{"compound": "SrTe", "space_group": "P63/mmc", "system": "(10-10) surface, 4.0 Å film", "method": "HSE", "surface energy σ [J m⁻²]": 0.40}
{"compound": "(100)-oriented tetragonal Au2RhSc surface", "space_group": "I-4m2, tetragonal", "system": "8.1 Å thick", "method": "GGA-PBEsol", "surface energy σ [J m⁻²]": 1.76}
{"compound": "(11-20)-oriented hexagonal Hf2CSe surface", "space_group": "P6_3/mmc, hexagonal", "system": "6.8 Å thick", "method": "r²SCAN", "surface energy σ [J m⁻²]": 2.23}
{"compound": "(110)-oriented Heusler AlNi2Hf surface", "system": "6.4 Å thick", "method": "HSE", "remark": "doubtful: it includes the strain energy of another functional's geometry", "surface energy σ [J m⁻²]": 1.81}